First-principles data

- Pd2AuIn (P4/mmm), neutral Au vacancy, 32-atom cell, from the pure elements: r2SCAN-L (remark: doubtful: it includes the strain energy of another functional's geometry) E_f 1.00 eV
- Pb10TeSSe8 (P-1, no. 2): MS0 (remark: doubtful) hole effective mass (harmonic mean over directions) 0.118 m0
- Sc2Co2Si (C2/c, no. 15): MACE-MPA-0 (machine-learned potential) K0 115 GPa
- Sr2CrNbO6 (C2/m), F substituting for O (5-fold site), 1 in 18: DFT (r2SCAN) (remark: not the ground state) total spin moment per cell 8 Bohr magnetons, maximum local spin moment 2.403 Bohr magnetons
- copper(III) oxide (Cu2O3) (Fdd2, no. 43): r2SCAN+D3(BJ) (remark: doubtful: it relaxed to a cell whose proportions differ from the given one's by over 8%) electron effective mass m* 1.08 m0
- chalcopyrite magnesium silicon phosphide, Pb-on-Si substitution (Pb_Si), 1 in every 10 substituted: hybrid DFT (HSE06) unit cell dimension a 5.733 Å, length of lattice vector c 10.36 Å, average distance from the dopant site to its 4 nearest neighbors 2.564 Å, ΔV_atom/V_atom 2.321 %
- gadolinium zirconate pyrochlore, F-on-O substitution (F_O) (next to 2 Zr), 1 in every 28 substituted: DFT-PBEsol unit cell dimension a 10.50 Å, average distance from the dopant site to its 2 nearest neighbors 2.172 Å, ΔV_atom/V_atom -0.114 %
- NbMo2Si6 (C222), Hf substituting for Mo, 1 in 8: r2SCAN+rVV10+SOC (remark: doubtful: it includes the strain energy of another functional's geometry) substitution energy E_sub 0.04 eV
- SnGeSi4 (P-3m1, no. 164), neutral missing Si atom (v_Si) (site 3 of 4), 36-atom host supercell: vdW-DF3-opt1 DOS within ~0.4 eV of EF 0.195 states/eV per atom
- (010) Hf2CuGe2 surface (C2/m, no. 12), film 7.6 angstroms in thickness: DFT-PBEsol surface formation energy 2.14 J/m²
- Nb8W2Mo (C2/m): MACE-MPA-0 (machine-learned potential) cell volume per atom 17.5 A^3/atom
- ReOCl4 (I4), neutral O vacancy, 30-atom cell: r2SCAN+rVV10 (remark: doubtful) total spin moment per cell 7 Bohr magnetons, maximum local spin moment 0.937 Bohr magnetons